Computed values

Crystal & Case & Method & Remark & Isotropic part of the ¹¹⁵In hyperfine tensor [MHz] & ¹¹⁵In hyperfine coupling tensor principal component (smallest in magnitude) [MHz] & Principal value of A(¹¹⁵In) with the second-largest magnitude [MHz] & Largest-magnitude principal value of the ¹¹⁵In hyperfine tensor [MHz] \\
\hline
InGaZnO$_4$ in a low-density amorphous state at 5.53 g/cm³ & In atom (neighbours O at 2.05, 2.07, 2.18, 2.19 and 2.32 Å; nearest metal Ga at 3.22 Å; 7.83 Å from the defect) at an O vacancy (charge +1; the missing O was bonded to 1 Ga and 2 Zn; nearest metals Ga at 1.8 Å, Zn at 1.9 Å, Zn at 2.2 Å, Zn at 3.2 Å and Zn at 3.5 Å) & LAK on r²SCAN geometries & not checked against measurements; a learned potential made the glass; the isotropic part lacks core polarization; this form is never the stable one in HSE06 & 153 & 150 & 150 & 159 \\
amorphous In-Ga-Zn-O (In:Ga:Zn = 4:1:1) & In atom (neighbours O at 2.09, 2.11, 2.12 and 2.17 Å; nearest metal In at 3.16 Å; 2.32 Å from the defect) with the most spin in its sphere at an O vacancy (charge +1; the missing O was bonded to 3 In and 1 Zn; nearest metals In at 2.2 Å, In at 2.3 Å, Zn at 2.6 Å, In at 2.6 Å and Ga at 3.3 Å) & HSE06 on r²SCAN geometries & not checked against measurements; a learned potential made the glass; it may ionize in a larger cell; this method's Ga and In couplings were 30 to 70% too small in two measured radicals; the isotropic part lacks core polarization; this form is never the stable one in HSE06 & 2363 & 2317 & 2320 & 2452 \\